Calculated properties

HSE06 run on CoPtNi2 (space group F222) finished: calculated band gap Eg = 0.0 eV
r2SCAN run on Ir2Ni (space group P-3m1) (remark: without LO-TO splitting) finished: highest Γ-point phonon frequency = 264 cm^-1
MACE-MPA-0 (machine-learned potential) run on MgSc2Au (space group P4/mmm) finished: formation energy from the elements = -0.4 eV per atom
r2SCAN run on NiAlGe (space group F-43m), at 8 GPa finished: calculated band gap Eg = 0.0 eV
CAM-B3LYP run on ordered In0.75Ga0.25P0.25Sb0.75 (space group Pm) finished: atomic volume = 31 Å³/atom
LDA run on Pt2Al3 (space group I4/mmm), on the lattice of Co2Al3 finished: calculated band gap Eg = 0.0 eV
PET-MAD-S 1.6 (machine-learned potential) run on Cs2AlCl5 (space group P4/mmm) finished: Hill shear modulus = 8.45 GPa, Young's modulus (Voigt–Reuss–Hill average) = 20.84 GPa, second-order elastic constant C11 = 23.02 GPa, second-order elastic constant C12 = 1.76 GPa, second-order elastic constant C13 = 8.83 GPa, second-order elastic constant C33 = 40.49 GPa
MACE-MPA-0 (machine-learned potential) run on Cd2Mg3ZnS6 (space group P1) finished: compression modulus = 56 GPa